Computed values

Within r²SCAN with HSE06 band edges, a substitutional F impurity at the P site in ordered Ga0.25Al0.75P [P-43m, No. 215] (an ordered alloy, in the growth that favours it most, with chemical potentials relative to the elements of -5.02 eV for F and -1.05 eV for P) (remark: not checked against measurements) is found to have a formation energy at the VBM for charge state +2 of 0.70 eV, a formation energy at the VBM for charge state +1 of 1.87 eV, a formation energy at the VBM for charge state 0 of 2.85 eV, a formation energy at the VBM for charge state -1 of 5.22 eV, a formation energy at the VBM for charge state -2 of 7.52 eV and a defect formation energy with EF halfway between the VBM and CBM of 2.85 eV.